First-principles data

Formula, Symmetry, Functional, Isotropic shear modulus μ (Hill approximation) [GPa], Polycrystalline Young's modulus (Hill) [GPa], C11 [GPa], C12 [GPa], C13 [GPa], C33 [GPa]
AlSb2Sr6, "P-62m, no. 189", PET-OMat-S (machine-learned potential), 16.45, 41.06, 47.81, 20.88, 16.22, 42.92